Computed values

MACE-MPA-0 (machine-learned potential) gives In2SnGeSe4 [P2/m] (remark: without LO-TO splitting) a highest phonon wavenumber at q = 0 (without LO–TO splitting) of 133 cm^-1.

HSE06 gives L10 VIr [P4/mmm] (remark: without LO-TO splitting) a highest phonon wavenumber at q = 0 (without LO–TO splitting) of 257 cm^-1.

r2SCAN predicts that Ca2AuAl7 [P-4m2] has a volume of 20.5 A^3/atom.

PBEsol predicts that Rb2LuGaBr6 [R-3] has a length of lattice vector a of 8.064 Å, a unit cell dimension c of 18.57 Å, a ρ_calc of 4.263 g cm⁻³, a mean nearest-neighbor separation of 2.891 Å and an average nearest-neighbor distance around Br (CN = 2) of 2.866 Å.